Calculated properties

hybrid DFT (HSE06) run on Hf4Ti4C5 in R3m, Si substituting for C (site 3 of 3), 1 in 10 finished: substitutional energy = 1.99 eV